{"formula": "barium cobalt silicide BaCoSi2", "sg": "Pmmn, no. 59", "case": "(100) face, 3.9 Å thick layer", "xc": "DFT (r2SCAN)", "work function [eV]": 2.35}
{"formula": "Mn-Pt-Al compound MnPt2Al4", "sg": "R-3m, no. 166", "xc": "PBEsol+SOC", "computed band-gap energy [eV]": 0.00}